Computed values

WC gives a (110)-oriented surface of Zr3Ti2Ag in P4/mmm, no. 123 (6.5 Å film) (remark: doubtful: it includes the strain energy of another functional's geometry) a surface energy γ of 1.72 J m⁻².
HISS gives a sheet of CuSO4 in P21/m (3 layers) (remark: not the ground state) a directionally averaged hole effective mass (harmonic mean) of 2.210 m0 and a maximum atom-resolved spin moment of 0.791 μB.
r2SCAN gives a neutral missing magnesium atom in Cu3Au-type MgPt3 (32-atom cell, Pt-rich) an E_f of 0.71 eV.
r²SCAN+rVV10 gives Pt substituting for Zn in ilmenite-type ZnSiO3 in R-3 (12.5% Pt) a total spin moment per cell of 2 μB and a maximum atom-resolved spin moment of 1.284 μB.
PBEsol gives a (100)-oriented surface of Pt4Ni4Ga in I4/mmm, no. 139 (7.8 Å film) a density of states within about 0.2 eV of the Fermi energy of 1.385 states/eV per atom, a spin polarisation of the electronic states near the Fermi level of -44.59 % and a maximum atom-resolved spin moment of 0.601 μB.
rev-vdW-DF2 gives a neutral Ge vacancy in LaAl3Ge2 in P63/mmc (48-atom cell, from the pure elements) (remark: doubtful: it includes the strain energy of another functional's geometry) an E_f of 0.74 eV.
r²SCAN+rVV10 predicts that a free-standing 2D crystal of germanium monoxide in Imm2, no. 44 (4 layers) has a cleavage energy of 0.13 J m⁻².
HSE06 gives Si5Ge4Sn in C2, no. 5 a calculated largest energy gap near the Fermi level of 0.930 eV and a calculated HOMO-LUMO gap of 0.930 eV.
MEAM (force field) predicts that TiCo5 in Cmmm (remark: doubtful: it relaxed to a cell whose proportions differ from the given one's by over 8%) has a mean atomic volume of 11.5 Å³/atom.
LDA predicts that Sr substituting for La (7-fold site) in La5YO9 in P31m (1 in 10) has a calculated largest energy gap near the Fermi level of 3.864 eV and a calculated HOMO-LUMO gap of 0.000 eV.
optB88-vdW gives the (001) surface of Ca2RhN2 in I4/mmm (12.2 Å film) a work function Φ of 2.83 eV.
HSE06 gives Sn substituting for Si in Sc3CuZn3Si2 in P31m (1 in 6) a substitution energy of 0.75 eV.